Computed values

GaO4ScZn in R3m, under biaxial strain of +1.5% in the (0001) plane
functional: GGA-PBEsol
lowest zone-centre optic mode frequency (negative when imaginary): 103.0 cm⁻¹
mean electronic dielectric constant ε_∞: 4.488
long-wavelength refractive index n_∞ averaged over polarisation directions: 2.118
birefringence (n_e − n_o): -0.026

Co2Ni4AlGe5 in I4/mmm
functional: GGA-PBEsol
lowest zone-centre optic mode frequency (negative when imaginary): 60.03 cm⁻¹

TiNi5 in Cmmm, -3% uniaxial strain along [001]
functional: MEAM (force field)
lowest zone-centre optic mode frequency (negative when imaginary): 124.8 cm⁻¹

ordered ReSTe0.75Se0.25 in R3m, under biaxial strain of +1% in the (0001) plane
functional: GGA-PBEsol
lowest zone-centre optic mode frequency (negative when imaginary): 86.84 cm⁻¹

BiIn2Te in R-3m
functional: GGA-PBEsol
lowest zone-centre optic mode frequency (negative when imaginary): 69.38 cm⁻¹

Nb5As2P3 in P-6m2
functional: PET-OMat-S (machine-learned potential)
lowest zone-centre optic mode frequency (negative when imaginary): 89.88 cm⁻¹

AlLu2O6Sc in C2/m
functional: GGA-PBEsol
lowest zone-centre optic mode frequency (negative when imaginary): -68.97 cm⁻¹
mean electronic dielectric constant ε_∞: 4.537
long-wavelength refractive index n_∞ averaged over polarisation directions: 2.130

HfO3Sn in R3m
functional: GGA-PBEsol
lowest zone-centre optic mode frequency (negative when imaginary): 122.4 cm⁻¹
mean electronic dielectric constant ε_∞: 5.845
long-wavelength refractive index n_∞ averaged over polarisation directions: 2.418
birefringence (n_e − n_o): -0.083

ordered Li0.5Na0.5NbS3 in Pmm2
functional: r²SCAN
lowest zone-centre optic mode frequency (negative when imaginary): -122.5 cm⁻¹

CdGeSe4Zn in I-4
functional: r²SCAN
lowest zone-centre optic mode frequency (negative when imaginary): 63.59 cm⁻¹
mean electronic dielectric constant ε_∞: 6.947
long-wavelength refractive index n_∞ averaged over polarisation directions: 2.636

AgCo3NbNi in R3m, under biaxial strain of +1.5% in the (0001) plane
functional: CHGNet 0.3.0 (machine-learned potential)
lowest zone-centre optic mode frequency (negative when imaginary): -54.90 cm⁻¹

Pb3Se4Zn in Amm2
functional: WC
lowest zone-centre optic mode frequency (negative when imaginary): 32.17 cm⁻¹

Ag3La4Zn in P4/mmm, at 8 gigapascals
functional: r²SCAN
lowest zone-centre optic mode frequency (negative when imaginary): 43.82 cm⁻¹

PSc4Se3 in Pm-3m, under biaxial strain of -1% in the (111) plane
functional: HSE06
lowest zone-centre optic mode frequency (negative when imaginary): 79.37 cm⁻¹

AgH2K in R3m
functional: GGA-PBEsol
lowest zone-centre optic mode frequency (negative when imaginary): -553.9 cm⁻¹
mean electronic dielectric constant ε_∞: 6.661
long-wavelength refractive index n_∞ averaged over polarisation directions: 2.581

B2Cs2O6Zr in R-3m
functional: MACE-MPA-0 (machine-learned potential)
lowest zone-centre optic mode frequency (negative when imaginary): 53.77 cm⁻¹